First-principles data

Al2Au4Cu3 [C2/m] / r²SCAN / elastic constant (C11): 200 GPa / elastic constant (C12): 143 GPa / elastic constant (C13): 117 GPa / elastic constant (C22): 199 GPa / elastic constant (C23): 121 GPa / elastic constant (C33): 218 GPa
BiTi6Sb [Amm2] / r²SCAN / elastic constant (C11): 206 GPa / elastic constant (C12): 84.5 GPa / elastic constant (C13): 51.2 GPa / elastic constant (C22): 171 GPa / elastic constant (C23): 78.5 GPa / elastic constant (C33): 184 GPa
Cu2VO7As [Cm] / r²SCAN / elastic constant (C46): 19.1 GPa
Pt3Co3V2 [Pmmm] / r²SCAN / elastic constant (C11): 340 GPa / elastic constant (C12): 143 GPa / elastic constant (C13): 136 GPa / elastic constant (C22): 335 GPa / elastic constant (C23): 161 GPa / elastic constant (C33): 266 GPa
IrIn6Se2S [P1] / r2SCAN+rVV10 / elastic constant (C45): -2.8 GPa / elastic constant (C46): 1.6 GPa / elastic constant (C56): -2.9 GPa
Rh3MnY2 [R-3m] / r²SCAN / elastic constant (C11): 213 GPa / elastic constant (C12): 76.1 GPa / elastic constant (C13): 96.3 GPa / elastic constant (C33): 238 GPa / elastic constant (C44): 32.0 GPa / elastic constant (C14): 8.5 GPa
Al8Mn4Gd [I4/mmm] / r²SCAN / elastic constant (C11): 232 GPa / elastic constant (C12): 33.6 GPa / elastic constant (C13): 35.8 GPa / elastic constant (C33): 207 GPa / elastic constant (C44): 73.9 GPa / elastic constant (C66): 61.9 GPa
Na5P3O10·6H2O [P-1] / r2SCAN+rVV10 / elastic constant (C24): -1.5 GPa / elastic constant (C25): 2.9 GPa / elastic constant (C26): 1.2 GPa / elastic constant (C34): 1.8 GPa / elastic constant (C35): 4.5 GPa / elastic constant (C36): -0.1 GPa